Compound; Case; Method; d(C–O) for the 2 closest O neighboring C or its starting site [angstrom]; C–O stretching force constant for the 2 nearest O atoms among the neighbors of C and of its initial site [eV/Å²]
m-zirconium dioxide; substitutional C impurity at the Zr site, neutral, C relaxed off the site, like an interstitial beside a vacancy; HSE06; 1.27; 40.0